{"formula": "CoNiSi2", "sg": "P21", "case": "(001) surface, 4.4 Å film", "xc": "GGA-PBEsol", "mean distance to the nearest neighbour [Å]": 2.266, "distance between the film's outermost nuclei [Å]": 2.812, "shortest distance between two atoms [Å]": 2.246}
{"formula": "LaTe₃", "sg": "Cmcm, No. 63", "case": "2D slab, 1 layer thick", "xc": "PBE+D3(BJ)", "mean distance to the nearest neighbour [Å]": 3.171, "height between the outermost atoms [Å]": 9.435, "lattice constant a [Å]": 4.390}
{"formula": "Hf₃ZrSe₈", "sg": "P2/m, No. 10", "case": "2D slab, 1 layer thick", "xc": "PBE+D3(BJ)", "mean distance to the nearest neighbour [Å]": 2.672, "height between the outermost atoms [Å]": 3.172, "lattice constant a [Å]": 6.462, "lattice constant b [Å]": 7.487}
{"formula": "CuInO₂", "sg": "R3m, No. 160", "case": "(112̄0) surface plane, t_film = 7.0 Å", "xc": "GGA-PBE", "mean distance to the nearest neighbour [Å]": 1.982, "distance between the film's outermost nuclei [Å]": 5.435, "shortest distance between two atoms [Å]": 1.850}